monoclinic C8H6Se2 (space group P21/c, No. 14), at p = 1 GPa
functional: GLLB-SC
remark: doubtful
electron effective mass: 2.24 m_0

orthorhombic BTe (space group Fmm2, No. 42)
functional: GLLB-SC
remark: doubtful
electron effective mass: 0.31 m_0

tetragonal NbZnAgO4 (space group I-4, No. 82), under biaxial strain of +1.5% in the (001) plane
functional: HSE06
electron effective mass: 0.62 m_0

MgGeO3 ilmenite
functional: HSE06
electron effective mass: 0.35 m_0

rhombohedral Al4InP4Sb (space group R3m, No. 160), under biaxial strain of +3% in the (0001) plane
functional: SCAN
electron effective mass: 0.38 m_0

triclinic C16H4Cl4N4 (space group P-1, No. 2), +1% (001) biaxial strain, out-of-plane dimension fixed
functional: rVV10
remark: doubtful
electron effective mass: 3.58 m_0

BaSe (space group Pm-3m)
functional: PBEsol
electron effective mass: 0.30 m_0

triclinic C6H8B2Se4 (space group P-1, No. 2)
functional: r2SCAN+D3(BJ)
electron effective mass: 2.10 m_0

1T-Gd2CCl2
functional: r2SCAN+SOC
electron effective mass: 0.36 m_0

monoclinic SrCF (space group C2/m, No. 12)
functional: HSE06
electron effective mass: 0.84 m_0

monoclinic Al7InAs7P (space group Cm, No. 8), at p = 6 GPa
functional: r2SCAN
remark: doubtful
electron effective mass: 0.32 m_0

C10H6O6 (space group C2/c), at 3 GPa
functional: optB88-vdW
electron effective mass: 2.41 m_0

CaIn2BaCl6 (space group R3)
functional: AM05
electron effective mass: 0.99 m_0

tetragonal Ga2S2Te (space group I41md, No. 109), +0.5% strain applied along the [100] axis
functional: PBEsol
remark: doubtful
electron effective mass: 0.38 m_0

cubic PtN2 (space group Pa-3, No. 205)
functional: r2SCAN
electron effective mass: 0.57 m_0

rhombohedral CdLaPO (space group R-3m, No. 166)
functional: TASK
electron effective mass: 0.98 m_0

monoclinic ordered Mg0.5Zn0.5O (space group C2/m, No. 12)
functional: PBEsol
electron effective mass: 0.27 m_0

Mg3WN4 (space group C2/m), +1% biaxial strain in the (001) plane
functional: PBEsol
electron effective mass: 1.15 m_0

trigonal Al2Ca2Te5 (space group P-3m1, No. 164)
functional: rSCAN
electron effective mass: 0.18 m_0

trigonal LiRbGeF6 (space group P312, No. 149)
functional: HSE06
electron effective mass: 0.63 m_0

KAsSn2O6 (space group Amm2), at 6 GPa
functional: TPSS
electron effective mass: 0.41 m_0

hexagonal MoWMg2N4 (space group P-6m2, No. 187)
functional: PBEsol
electron effective mass: 0.60 m_0

wurtzite BeO (space group P63mc), -1.2% uniaxial strain along [1-100]
functional: r2SCAN
electron effective mass: 0.59 m_0

orthorhombic Pb3BaO4 (space group Cmmm, No. 65)
functional: PBEsol+D3(BJ)
remark: doubtful: the gap is so narrow that the bands may be inverted
electron effective mass: 0.11 m_0